Calculated properties

Calculations on (di-sec-butylamino)silane adsorbed on bare Cu(111) (adsorbed as the whole molecule, 1.14 per square nanometre) with r2SCAN+rVV10 yield a shortest bond from adsorbate Si to surface Cu of 2.35 Å, a shortest bond from adsorbate H to surface Cu of 1.61 Å, a largest change in Si-H bond length on adsorption of 0.185 Å, a largest change in Si-N bond length on adsorption of 0.031 Å and a largest change in C-N bond length on adsorption of 0.016 Å.